GeCl(OH)$_2$-OGeH$_3$ cluster model of GeO$_2$ at the second transition state of Ge–O cleavage by HF(aq) with H$_3$O⁺(aq), 3 further explicit waters, etchant at 1 mol/L, its parts already together, associative path; at this point: H transfer / B3LYP-D4/C-PCM / Ge-O bond distance (bond to the leaving group): 1.824 angstrom / magnitude of the unstable-mode frequency: 480 cm-1
an isolated pair of neutral Y and In atoms, lowest electronic state found, spin-unrestricted / scalar-relativistic MP2 (remark: unlike r2SCAN's) / N↑ − N↓ at 0.4 Å separation: 0.00 / N↑ − N↓ at 0.45 Å separation: 4 / N↑ − N↓ at 0.8 Å separation: 0.00 / N↑ − N↓ at 0.9 Å separation: 0.00 / N↑ − N↓ at 1.3 Å separation: 0.00 / N↑ − N↓ at 1.4 Å separation: 0.00
hydrogen interstitial (H_i) in amorphous Ga$_2$O$_3$, average over samples, Fermi energy at the conduction band bottom, with respect to ½H$_2$ / DD-PBE0 (remark: a learned potential made the glass; not checked against measurements) / ΔE$_f$ of the most stable configuration among the sites, q = +1: 0.30 eV / ΔE$_f$(q = -1) at the lowest-energy site, with q = -1 limited to the hydride: -0.43 eV
cleavage of the Si–O bond by the oxygen atom of NH$_2$OH in a Si(OH)$_2$F-OSi(OH)$_3$ cluster representing SiO$_2$ in water, extra explicit waters: 3, etchant: 1 M, mechanism: associative / ωB97M-V/SMD//B3LYP-D4 (remark: this method missed its lab check; in ωB97M-V/SMD it lies below a neighboring minimum, so is no barrier from that side) / G$_{rel}$ of the 2nd TS (3 H transfers, T = 25 °C, zero at isolated reactants): 66.1 kJ mol⁻¹